Q: What does r2SCAN meta-GGA give for Sc4RhCu3 (Im-3m)?
A: The net magnetization is 0.00 μB per atom.

Task: estimate the r2SCAN+rVV10 result for BaAs2P (C2).
Answer: net magnetization 0.00 μB per atom

Task: estimate the r2SCAN+U result for V2MgO5 (Pmmn).
Answer: net magnetization 0.00 μB per atom

Task: estimate the r2SCAN meta-GGA result for SnMg2SiP4 (I-4).
Answer: net magnetization 0.00 μB per atom

Q: What does r2SCAN meta-GGA give for AuAgS2 (C2/m)?
A: The net magnetization is 0.00 μB per atom.

Q: What does HSE06+D3 give for HgAg2SiSe3S (Cm)?
A: The net magnetization is 0.00 μB per atom.

Q: What does r2SCAN meta-GGA give for V4S9Br4 (P4/nmm)?
A: The net magnetization is 0.00 μB per atom.

Task: estimate the HSE06 hybrid DFT result for Y2O2Te (I4/mmm).
Answer: net magnetization 0.00 μB per atom

Q: What does B3LYP give for Zn16PO15 (Cm)?
A: The net magnetization is 0.00 μB per atom.

Q: What does r2SCAN meta-GGA give for Mg2SrN2 (P-3m1)?
A: The net magnetization is 0.00 μB per atom.

Task: estimate the r2SCAN meta-GGA result for Ru15InY16O48 (P-1).
Answer: net magnetization 0.01 μB per atom

Task: estimate the r2SCAN meta-GGA result for AlSr3O (Pm-3m).
Answer: net magnetization 0.00 μB per atom

Task: estimate the r2SCANh result for MoSc2O6 (P42/mnm).
Answer: net magnetization 0.00 μB per atom

Q: What does r2SCAN meta-GGA give for SrPt3ZnB (P6/mmm)?
A: The net magnetization is 0.00 μB per atom.

Task: estimate the r2SCAN+rVV10 result for Cu2TeCl2 (R3).
Answer: net magnetization 0.00 μB per atom

Task: estimate the optB86b-vdW result for LiZr3Te6 (P-31m).
Answer: net magnetization 0.00 μB per atom